Simulation summary

Within rVV10, Bi4 S1 Se2 (R-3m, #166) (external pressure of 4.5 GPa) is found to have an electronic DOS in a window of about ±0.2 eV centered on the Fermi energy of 0.112 states/eV per atom.

Au1 Pd2 Zn3 (P4/mmm, #123) (external pressure of 10 GPa) was studied in DFT-PBEsol, where its electronic DOS in a window of about ±0.2 eV centered on the Fermi energy equals 0.257 states/eV per atom.

Within DFT-PBEsol, Ge3 Pb1 Si2 (P3m1, #156) is found to have an elastic stiffness constant C33 of 112.5 GPa, an elastic stiffness constant C44 of 25.16 GPa, a Poisson's ratio (Hill) of 0.306, a speed of sound (longitudinal, polycrystalline) of 4.233 km/s, a transverse sound velocity vt of the polycrystalline aggregate of 2.238 km/s and a ΘD (elastic) of 257.6 K.

Within DFT (LDA), L12 TaRh3 (uniaxial [110] strain of -2.4%) is found to have an electronic DOS in a window of about ±0.2 eV centered on the Fermi energy of 0.510 states/eV per atom, a ⟨vF⟩ of 5.511 10⁵ m/s, a ΔE vs. the undeformed cell of 12.85 meV per atom and a uniaxial tensile stress (negative in compression) of -12.74 GPa.

Within HSE12, Au4 Ge3 Sc4 Sn1 (P-43m, #215) (remark: doubtful: it includes the strain energy of another functional's geometry) is found to have a ScAuSn–ScAuGe mixing energy (F-43m endmembers as reference) of 11.64 meV per atom.

Within DFT-r2SCAN, Hf2Zr2Co4ZnCd (C2) is found to have an average distance from Zn to its 4 nearest neighbors of 2.486 Å and an average distance from Cd to its 4 nearest neighbors of 2.633 Å.

Cs1 Mg1 Rb1 Se2 (I-4m2, #119) was studied in PET-OMAD-S (machine-learned potential), where its volume equals 36 Å³/atom.

Within DFT-HSE06, Eu1 Mn2 P2 (P-3m1, #164) (in the EuMn2As2 lattice) is found to have a maximum atom-resolved spin moment of 7.048 μB.

Ga1 In1 S1 Te2 (Cm, #8) was studied in MACE-MPA-0+D3(BJ) (machine-learned potential), where its compression modulus equals 28 GPa.

SnH4 (C2/c) (at 8 GPa) was studied in r2SCAN+rVV10 (remark: without LO-TO splitting), where its top zone-centre optical mode equals 1994 cm^-1.

Nb1 Ru1 (Cmmm, #65) was studied in DFT-r2SCAN, where its unit-cell parameter a equals 6.136 Å, its cell length b equals 6.778 Å, its cell length c equals 3.034 Å, its density equals 10.21 g/cm3, its average nearest-neighbor distance equals 2.706 Å and its average distance from Nb to its 14 nearest neighbors equals 2.928 Å.

Within HSE06+BSE, γ-TaNO (uniaxial [001] strain of -4.5%) is found to have an Eb (lowest direct exciton) of 0.283 eV, an energy of the first bright exciton of 3.221 eV and a BSE refractive index at 589 nm of 2.788.

Br4 Cs1 In3 (Cmmm, #65) was studied in MACE-MPA-0 (machine-learned potential) (remark: without LO-TO splitting), where its top zone-centre optical mode equals 92 cm^-1.

In1 Pt1 Ti1 Zn1 (F-43m, #216) was studied in BEEF-vdW, where its volume equals 17 Å³/atom.

Co1 Nb4 (Fmmm, #69) was studied in PET-OMat-S (machine-learned potential), where its compression modulus equals 179 GPa.

In experiments on unstrained CdGeP2 (I-42d), the band gap is 1.8 eV (0 K). Within DFT-PBEsol, chalcopyrite CdGeP2 (I-42d) (-3% biaxial strain in the (110) plane) is found to have a calculated direct band gap of 0.851 eV.

Within DFT-HSE06, F6 K1 Nb1 (Fm-3m, #225) is found to have a calculated direct band gap of 7.846 eV.

Within DFT-PBEsol, cubic perovskite BaNbO3 is found to have a lowest zone-center optical phonon frequency (negative if imaginary) of 130.5 cm^-1.

Sn2HgO2Cl2 (C2/m) was studied in DFT-r2SCAN, where its direction-averaged hole mass mh (harmonic mean) equals 1.167 m_e and its highest zone-center phonon frequency of the computed cell equals 510.8 cm^-1.

Au3 Mo1 Zn2 (P4/mmm, #123) was studied in DFT (LDA) (remark: doubtful: it includes the strain energy of another functional's geometry), where its ΔHf equals 0.0 eV atom⁻¹.

Cd2 Hg1 Mg2 Te5 (Imm2, #44) (biaxially strained by -1.6% in the (100) plane) was studied in DFT-PBEsol, where its calculated direct band gap equals 0.930 eV.

Within MS2, La1 N6 W2 Y1 (Amm2, #38) (remark: doubtful: it includes the strain energy of another functional's geometry) is found to have a ΔHf of -1.0 eV atom⁻¹.

C2 Ge1 Sb1 Ti4 (P-6m2, #187) was studied in DFT-r2SCAN, where its room-temperature resistivity equals 24 μΩ·cm.

SrInP (P3m1) was studied in DFT-r2SCAN, where its unit-cell parameter a equals 4.190 Å, its cell length c equals 5.640 Å, its density equals 4.521 g/cm3 and its average nearest-neighbor distance equals 2.820 Å.